Simulation summary

Crystal & Space group & Method & Mean distance from the Ta site to its 7 nearest neighbours [Å] \\
\hline
monoclinic TaTi₃Si₄ & Pm & r²SCAN & 2.640 \\